DFT results

DFT (r2SCAN) gives Zr$_5$BN$_4$ (space group I4/m, #87) a width of hyperbolic range of 0.00 eV and a mean interband ε2 from 800 to 2500 nm of 21.
DFT (r2SCAN) gives CaMnCuC (space group P4/nmm) a width of hyperbolic range of 0.00 eV and a mean interband ε2 from 800 to 2500 nm of 29.
DFT (r2SCAN) predicts that Zr$_4$CuZn (space group P4/mcc, #124) has a width of hyperbolic range of 0.00 eV and a mean interband ε2 from 800 to 2500 nm of 54.
DFT (r2SCAN) predicts that Nb$_5$Rh (space group Cmmm, #65) has a width of hyperbolic range of 0.00 eV and a mean interband ε2 from 800 to 2500 nm of 67.
r2SCAN+rVV10 predicts that Y$_6$Te$_2$Se (space group C2/m, #12) has a width of hyperbolic range of 0.00 eV and a mean interband ε2 from 800 to 2500 nm of 27.
DFT (r2SCAN) predicts that Sr$_2$CaPd$_4$Ga$_3$ (space group P$\bar{4}$m2, #115) has a width of hyperbolic range of 0.00 eV and a mean interband ε2 from 800 to 2500 nm of 34.
DFT (r2SCAN) predicts that BaIrPdGa$_2$ (space group P4/nmm, #129) has a width of hyperbolic range of 0.00 eV and a mean interband ε2 from 800 to 2500 nm of 33.
DFT (r2SCAN) predicts that the nickel copper boride Ni₂CuB (space group #12) has a width of hyperbolic range of 0.00 eV and a mean interband ε2 from 800 to 2500 nm of 38.
DFT (r2SCAN) predicts that Cu$_5$AlSi (space group Cmcm, #63) has a width of hyperbolic range of 0.00 eV and a mean interband ε2 from 800 to 2500 nm of 43.
DFT (r2SCAN) gives Cu$_2$Ag$_3$In$_4$ (space group C2/m, #12) a width of hyperbolic range of 0.00 eV and a mean interband ε2 from 800 to 2500 nm of 49.
DFT (r2SCAN) gives Y$_4$ZnS$_3$ (space group I4/mmm, #139) a width of hyperbolic range of 0.00 eV and a mean interband ε2 from 800 to 2500 nm of 22.
DFT (r2SCAN) predicts that Ca$_2$Pt$_5$Si$_3$ (space group Ibam, #72) has a width of hyperbolic range of 0.00 eV and a mean interband ε2 from 800 to 2500 nm of 43.
DFT (r2SCAN) gives Ni$_6$GaAl$_2$ (space group P$\bar{3}$m1, #164) a width of hyperbolic range of 0.00 eV and a mean interband ε2 from 800 to 2500 nm of 31.
r2SCAN+rVV10 predicts that Sn2BiSb (space group R-3m) has a width of hyperbolic range of 0.00 eV and a mean interband ε2 from 800 to 2500 nm of 62.
DFT (r2SCAN) gives CaYMgZn (space group P4mm, #99) a width of hyperbolic range of 0.00 eV and a mean interband ε2 from 800 to 2500 nm of 32.
DFT (r2SCAN) predicts that Fr$_2$GdF$_6$ (space group P$\bar{6}$2m, #189) has a width of hyperbolic range of 0.00 eV and a mean interband ε2 from 800 to 2500 nm of 2.2.
DFT (r2SCAN) gives ScPd$_4$Zn$_3$ (space group R$\bar{3}$m, #166) a width of hyperbolic range of 0.00 eV and a mean interband ε2 from 800 to 2500 nm of 20.
DFT (r2SCAN) predicts that MgHfPd$_2$Cu$_2$Al$_2$ (space group P$\bar{4}$m2, #115) has a width of hyperbolic range of 0.00 eV and a mean interband ε2 from 800 to 2500 nm of 33.
DFT (r2SCAN) gives YPdPtIn (space group P$\bar{6}$m2, #187) a width of hyperbolic range of 0.00 eV and a mean interband ε2 from 800 to 2500 nm of 34.
DFT (r2SCAN) gives Ta$_2$NbRh (space group P4/mmm, #123) a width of hyperbolic range of 0.00 eV and a mean interband ε2 from 800 to 2500 nm of 58.
DFT (r2SCAN) predicts that Mg$_2$Pt$_2$Zn$_3$ (space group C2/m, #12) has a width of hyperbolic range of 0.00 eV and a mean interband ε2 from 800 to 2500 nm of 35.
DFT (r2SCAN) gives La$_2$RhAl$_3$ (space group R$\bar{3}$m, #166) a width of hyperbolic range of 0.00 eV and a mean interband ε2 from 800 to 2500 nm of 48.
DFT (r2SCAN) predicts that Ca$_3$Pd$_2$Zn$_7$ (space group R$\bar{3}$m, #166) has a width of hyperbolic range of 0.00 eV and a mean interband ε2 from 800 to 2500 nm of 55.
DFT (r2SCAN) gives ZrPd$_2$In$_2$ (space group Pmmn, #59) a width of hyperbolic range of 0.00 eV and a mean interband ε2 from 800 to 2500 nm of 29.